| formula | symmetry | system | method | remark | result |
|---|---|---|---|---|---|
| F₂ on bare low-quartz SiO₂(0001) with siloxane bridges | - | molecular adsorption, coverage 0.70 nm⁻² | r2SCAN+rVV10 | not checked against measurements | binding energy to the surface (negative if bound) -0.13 eV |
| Cl/Si(100)-(2×1) with Cl-Si-Si-Cl dimers | - | etch step (*Ge)(*Si)(*SiCl)SiCl + HCl(g) → (*Si)(*SiCl)SiCl2 + *GeH (HCl breaking the Si-Ge back bond; Ge in place of one of the site's Si neighbours), simulation cell of 1.18 nm² | rev-vdW-DF2//r2SCAN+rVV10 | not checked against measurements | initial-state adsorption energy Ead (negative for binding) -0.15 eV; energy of reaction (infinitely separated reactants to product) 0.28 eV |
| TiN (100), bare | - | reaction HfCl4 → HfCl3* + Cl* at a full inhibitor layer of butanethiol (bound by BuSH → C4H9S* + ½ H2; 5.6 per nm²), 1.78 nm² surface unit cell, gas-phase pressure of 10 Pa | transition-state theory on optB88-vdW//r2SCAN+rVV10 | not checked against measurements; from a constrained structure, not a true saddle; other bonds change too; the inhibitors move aside, over an unknown barrier; the reference layer relaxed to a lower form; the top may be a constrained point on the way into the layer; with estimated vibrations | common logarithm of the net per-site reaction rate in s⁻¹ at 150 °C, competition from other reactions ignored -28.3; common logarithm of the net per-site reaction rate in s⁻¹ at 250 °C, competition from other reactions ignored -23.1; common logarithm of the net per-site reaction rate in s⁻¹ at 350 °C, competition from other reactions ignored -19.8 |
| bare Rh(111) | - | C atom (in C6H14NSi; bonded to H, N and 2 C; one of 2 alike) of reacted SiH3(NiPr2) (split into C6H14NSi (on Rh) and 3 × H (on Rh)), coverage 1.01 per nm² | r2SCAN on r2SCAN+rVV10 geometries | other products may be lower; the hole is probably overscreened in this small cell; a charge-transfer final state, so the main line may lie higher | Bader charge of C with the core hole (hole charge included) -0.71 e; change in adsorbate Bader electron population from the ground state to the core-hole state (overestimates electron transfer) 0.55 |
| rutile iridium oxide | - | - | RPBE + Boltzmann transport | the same calculation in r2SCAN missed its lab check | phonon-limited electrical resistivity along a at 373 K 12.2 micro-ohm cm; phonon-limited electrical resistivity along c at 373 K 19.9 micro-ohm cm; orientationally averaged phonon-limited resistivity at 373 K 14.0 micro-ohm cm |
| the gas-phase dissociation AlEt2Cl → AlEt2 + Cl | - | - | PBE0-D3(BJ)//ωB97X-D3(BJ) | not checked against measurements | 0 K bond dissociation energy 5.14 eV |
| Mg-substituted wurtzite ZnO (25% of all cation sites) with neighboring c-plane cation layers filled one by one | - | no external stress, supercell composition Zn₃₆Mg₁₂O₄₈, one polar domain | HSE | not checked against measurements | elastic stiffness coefficient c11 (Voigt notation) 211 GPa; elastic stiffness coefficient c12 (Voigt notation) 116 GPa; elastic stiffness coefficient c13 (Voigt notation) 101 GPa; elastic stiffness coefficient c33 (Voigt notation) 203 GPa; elastic stiffness coefficient c44 (Voigt notation) 46 GPa |
| N dangling bond (backed by three Ga) near the interface of Si₃N₄ on the polar faces of GaN | - | 1.0 Å deep in GaN, interface 2, N-face (0001̄) GaN/Si₃N₄ | HSE | one site in one model; the defect moves or rebonds away from this site | net spin magnetic moment in charge state +1 0.00 Bohr magnetons; shortest bond length of the N atom, to Si, charge state +1 1.775 Å; IAO charge of the N atom, charge state +1 -0.90 e |
| gas-phase reaction SnH3(SiH3) → SnH3 + SiH3 | - | - | ωB97M(2)//PBE0-D3(BJ) | - | BDE at 298 K 281.5 kJ/mol |
| hydrogen interstitial (H_i) in a-In-Ga-Zn-O with In:Ga:Zn = 1:2:1 | - | - | HSE06 (relaxed in HSE06) + transition-state theory with r2SCAN prefactors | a learned potential made the glass; the activation energy is too high, to judge by measurements | σ(Ea) of the defect diffusivity across samples, q = +1, T = 100–400 °C 0.18 eV |
| dissociation of InO₂ into InO and O in the gas phase | - | - | ωB97M-V//ωB97X-D3(BJ) | not checked against measurements | 0 K bond dissociation energy 2.24 eV |
| gas-phase reaction AsCl2(NHtBu) → AsCl2 + NHtBu | - | - | ωB97M-V//PBE0-D3(BJ) | not checked against measurements | BDE at 298 K 272.8 kJ/mol; Gibbs free energy of reaction at 298 K and 1 bar 216 kJ/mol; Gibbs free energy of reaction at 500 K and 1 bar 176 kJ/mol; Gibbs free energy of reaction at 700 K and 1 bar 136 kJ/mol |
| gaseous Fe(CO)4(OH2)⁺ | - | doublet, cation of: aquatetracarbonyliron | ωB97X-D3(BJ) | - | energy of zero-point vibrations 1.581 eV |
| amorphous ZrO₂ network | - | one Ne atom, lowest-energy solute site in one amorphous cell, centred 2.37 Å from the nearest atom of the solute-free host, minimum solute–host separation r(Ne–O) = 2.44 Å | r2SCAN on r2SCAN+rVV10 geometries | not checked against measurements; a learned potential made the glass | energy of solution from the gas phase (negative if energetically favourable) 0.38 eV |
| a shorted capacitor of tetragonal (P4mm) PbTiO3 (001) between Pt(001) electrodes | - | 17 cation planes thick, ending in PbO, fcc Pt strained to fit the film, abrupt single-domain model, with Ca in place of all the outermost cations at its top interface, polarized toward the top interface | LDA on r2SCAN+rVV10 geometries | not checked against measurements; carriers spilled into the film in r2SCAN+rVV10, so barriers and fields reflect a pinned band edge, not the interface | top-interface n-type SBH change from its stoichiometric value -1.02 eV |
| α-Al2O3 | R-3c | Si on Al's site next to interstitial O, in its lowest form at each charge | HSE | not checked against measurements | CTL (-1/-3) referenced to the valence band edge, cell volume changed hydrostatically by -1.5% 7.543 eV; CTL (-1/-3) referenced to the valence band edge, cell volume changed hydrostatically by +1.5% 7.206 eV; CTL (-1/-3) referenced to the valence band edge, -2% in-plane biaxial strain on (001) 7.739 eV; CTL (-1/-3) referenced to the valence band edge, +2% in-plane biaxial strain on (001) 6.792 eV; (-1/-3) charge transition level above the VBM at -1% strain under uniaxial stress along [100], most favorable defect orientation 7.474 eV; (-1/-3) charge transition level above the VBM at +1% strain under uniaxial stress along [100], most favorable defect orientation 7.273 eV |
| bare CoSi2(111), ending in a Si-Co-Si trilayer | - | surface Si atom (bonded to 3 Co and 3 Si, and to Cl of the adsorbate; 0.1 Å below the adsorbate-free surface's top heavy atom) beside reacted SiMeCl3 (split into CH3Cl2Si (on Co and Si) and Cl (on Co and Si)), coverage 0.91 per nm² | PBEsol ΔSCF on r2SCAN+rVV10 geometries | its lab check passed, but had no case like this; other products may be lower | Si 2p3/2 core-level binding energy relative to EF (calibrated against one experimental peak) 99.73 eV; ΔEB(Si 2p3/2) relative to the substrate line 0.15 eV |
| wurtzite-type GaN(0001) capacitor with Zr-terminated ZrN(111) electrodes at zero bias | - | monodomain film of 8 cation layers, rocksalt ZrN electrodes strained to the film lattice, sharp interfaces, layer index increasing along P | r2SCAN+rVV10 | not checked against measurements | cation ⟨q_Bader⟩ in cation layer 7 1.25 e; cation ⟨q_Bader⟩ in cation layer 8 0.89 e |
| dissociation of an isolated Ru(allyl) molecule into atomic ruthenium and an allyl radical | - | - | PBE0-D3(BJ)//ωB97X-D3(BJ) | not checked against measurements; an atom's spin-orbit lowering may be too small | 0 K bond dissociation energy 2.60 eV |
| amorphous WO3 with 4.1 OH per nm² (a model of tungsten's native oxide) | - | reaction Hacac → acac* + H* (by O-H scission; Hacac = acetylacetone (enol)), 1.46 nm² cell | r2SCAN+rVV10 | this method missed its lab check on barriers; from a constrained structure, not a true saddle; one patch of a glass that a learned potential made | activation barrier from the adsorbed state 0.72 eV; energy of the transition state with respect to the separated reactants -0.40 eV |
| adatom-bearing Cu(111) | - | added Cu atom (originally bonded to 3 Cu) carrying 1 acac, surface area of 1.37 nm² per cell | r2SCAN+rVV10 | - | Bader charge on Cu 0.48 e; overall QTAIM (Bader) charge of the ligands -0.68 e; displacement of the Cu atom away from the surface 0.01 Å; shortest bond distance from the Cu atom to the surface 2.37 Å; remaining surface coordination of the Cu atom, ligands excluded 3 |
| non-crystalline Ga-Zn oxide of metal composition Ga:Zn = 5:1 | - | Ga atom (neighbours O at 1.83, 1.86 and 1.88 Å; H at 1.57 Å; nearest metal Zn at 2.96 Å; 1.57 Å from the defect) at an O vacancy holding two H (charge +2; as one H on metal and a hydroxyl; the missing O was bonded to 2 Ga and 2 Zn; nearest metals Ga at 1.8 Å, Zn at 2.2 Å, Ga at 2.3 Å, Zn at 2.5 Å and Ga at 3.2 Å) | r²SCAN | such values missed their lab check; a learned potential made the glass | ⁷¹Ga quadrupolar coupling constant C_Q 21.2 MHz; EFG asymmetry parameter η 0.82 |
| the reaction Ni(EtCp)2* → Ni(EtCp)* + (EtCp)* on Ni-terminated δ-Ni2Si(100) (axes b < a < c) | - | - | harmonic transition-state theory on optB88-vdW//rev-vdW-DF2 | the same calculation in rev-vdW-DF2 missed its lab check on barriers; the path may rise further; only an estimate, as no saddle converged | log10(kf/s⁻¹) at 200 °C 4.7; log10(kf/s⁻¹) at 300 °C 5.9; log10(kf/s⁻¹) at 400 °C 6.8; log10 of the backward rate constant in site⁻¹ s⁻¹ at 300 °C and unit coverages -14.6; log10 of the reaction probability per gas-surface collision at 300 °C 0.0 |
| reaction I2* → 2 I* on Al-terminated γ-TiAl(110) | - | - | RPBE//rev-vdW-DF2 | not checked against measurements | reaction energy E_rxn, non-interacting separate adsorbates -1.48 eV |
| gaseous BH3(AsH3) | - | name: (arsine)trihydridoboron | ωB97M-V without VV10//ωB97X-D3(BJ) | not checked against measurements | mean static electronic polarizability ⟨α⟩ 7.82 Å³ |
| polar orthorhombic (Pca21) Hf0.5Zr0.5O2 with Ba on 6.25% of the cation sites and Ta on 12.5% of the cation sites | - | stress-free, one quasi-random Hf13Zr13Ta4Ba2O64 cell, single domain, axis 1 the long one and 3 along the polarization as counted from fluorite | r2SCAN+rVV10 | not checked against measurements | piezoelectric stress coefficient e33 -1.49 C/m²; piezoelectric stress coefficient e31 -2.18 C/m²; piezoelectric stress coefficient e32 -2.12 C/m²; piezoelectric stress coefficient e15 -0.32 C/m²; piezoelectric stress coefficient e24 0.59 C/m² |
| surface reaction CCHCHCCCH₂CH₂CO_ads → CH₂CH₂CCCHCHC_ads + CO_ads over Ir(211) | - | - | RPBE//rev-vdW-DF2 | not checked against measurements | reaction energy E_rxn, non-interacting separate adsorbates -0.37 eV |
| Σ21 (541)[-111] symmetric tilt grain boundary in fcc Ag | - | - | r²SCAN | this method missed its lab check | specific grain boundary energy 0.491 J m-2; excess volume per unit area 0.30 Å |
| low-density a-InGaZnO₄ model with ρ = 5.53 g·cm⁻³ | - | O atom (bonded to 1 In, 1 Ga and 1 Zn; 3.05 Å from the defect) at an O vacancy (charge 0; the missing O was bonded to 1 In, 2 Ga and 1 Zn; nearest metals Zn at 1.5 Å, Ga at 1.7 Å, Ga at 2.3 Å, In at 2.4 Å and Ga at 3.7 Å) | r²SCAN | not checked against measurements; a learned potential made the glass; with the core hole its sign may differ | O 1s binding energy shift in the initial-state approximation, relative to the O mean in the pristine film 0.22 eV; change in the atom's initial-state O 1s binding energy on introducing the defect 0.06 eV |
| CH₂CN* → CH₂* + CN* on Ni/Si-terminated NiSi(111) | - | - | RPBE//rev-vdW-DF2 | not checked against measurements | reaction energy E_rxn, non-interacting separate adsorbates 0.12 eV |
| gas-phase reaction TaCl4(O2CH) → TaHCl4 + CO2 | - | - | transition-state theory on r2SCAN-D4//PBE0-D3(BJ) | not checked against measurements | log10(k∞/s⁻¹) at 200 °C -1.3; log10(k∞/s⁻¹) at 300 °C 1.3; log10(k∞/s⁻¹) at 400 °C 3.1 |
| wurtzite cadmium selenide | No. 186 | As_Se | r2SCAN+rVV10 | this charge state isn't settled | Bader charge of the As atom in charge state +3 0.19 e; Bader charge of the As atom in charge state 0 -0.62 e; Bader charge of the As atom in charge state -1 -0.78 e |